Simulation summary

Compound & Case & Theory & Remark & Dissociation energy at 0 K [eV] \\
\hline
gas-phase dissociation P(NMe2)⁺ → P + NMe2⁺ (rearranged) & - & ωB97M-V//ωB97X-D3(BJ) & not checked against measurements & 1.88 \\
gas-phase dissociation GaCl2(hfac)⁻ → GaCl(hfac) + Cl⁻ & hfac: hexafluoroacetylacetonato & ωB97M-V//ωB97X-D3(BJ) & not checked against measurements & 3.55 \\
the gas-phase dissociation BMe2(CH2SiMe3)⁺ → BMe2⁺ + CH2SiMe3 & - & ωB97M-V//ωB97X-D3(BJ) & not checked against measurements & 1.47 \\
the gas-phase dissociation InCp3⁻ (rearranged) → InCp2 + Cp⁻ & - & ωB97M-V//ωB97X-D3(BJ) & not checked against measurements & 1.64 \\
gas-phase dissociation Y(iPr-fmd)3⁺ → Y(iPr-fmd)2⁺ + iPr-fmd & iPr-fmd: N,N'-diisopropylformamidinato & ωB97M-V//ωB97X-D3(BJ) & not checked against measurements & 2.53 \\
gas-phase decomposition of the Sb(NCO)₃⁻ anion to NCO⁻ and neutral Sb(NCO)₂ & - & ωB97M-V//ωB97X-D3(BJ) & not checked against measurements & 1.76 \\
gas-phase dissociation Y(OH)(OiPr)2⁺ → Y(OiPr)2⁺ + OH & - & ωB97M-V//ωB97X-D3(BJ) & not checked against measurements & 2.08 \\
removal of a neutral CO fragment from Cr(CO)₄(N₂)⁺ in vacuum to leave Cr(CO)₃(N₂)⁺ & - & ωB97M-V//ωB97X-D3(BJ) & not checked against measurements; far from the other functionals; the double hybrid and the other functionals disagree; a ground state's spin is unsure & 0.47 \\